DFT results

GaAuMg (F-43m)
functional: r2SCAN, for the best-conducting or the mean polarisation
energy of the lowest plasmon for the best-conducting or the mean polarisation: 2.99 eV

TiBeCs2O4 (F-43m)
functional: HSE06
theoretical band gap: 6.1 eV

RbP4N7 (Pnma)
functional: HSE06
theoretical least direct gap: 5.37 eV

BaCs2Cl4 (I-42d)
functional: r2SCAN+rVV10
net moment: 0.0 μB/atom

PtK2P2 (Cmcm), gap: HSE06, wavelength: 589, thickness: 500
functional: r2SCAN+rVV10
theoretical Kane energy of the transition across the least direct gap: 0.00 eV

AuCd2YS4 (P-3m1)
functional: r2SCAN+rVV10
theoretical band gap: 2.0 eV

Mg2SrN2 (P-3m1)
functional: r²SCAN
longitudinal modulus, as AMSET was given it: 205 GPa
electronic permittivity, as AMSET was given it: 5.4
static permittivity, as AMSET was given it: 16.0
polar phonon's effective energy: 54 meV
holes' deformation potential: 3.1 eV
mobility of holes at 300 K by AMSET along the second-best axis: 14 cm²/(V s)

TlCl (Cmcm)
functional: rev-vdW-DF2
energy of formation: -1.1 eV/atom
experiment: TlCl (Pm-3m): formation enthalpy -204.1 kJ/mol (298 K)

CdNa2Se2 (Cmc21)
functional: r2SCAN+rVV10
volume: 25 Å³/atom

CaTlI3 (Cmcm)
functional: optB86b-vdW
net moment: 0.0 μB/atom

BePtSi (C2221)
functional: r²SCAN
volume: 13 Å³/atom

PbRh (P63/mmc)
functional: linear response in PBEsol
electron-phonon coupling λ: 0.30

In2ZnSe4 (Amm2)
functional: optB86b-vdW
energy of formation: -0.5 eV/atom

In2Ca2SrGe (Cmcm)
functional: r²SCAN
net moment: 0.0 μB/atom

ThLa2O5 (R-3m)
functional: HSE06
theoretical least direct gap: 5.69 eV

CuTe2I (P21/c)
functional: r2SCAN+rVV10
energy of formation: -0.1 eV/atom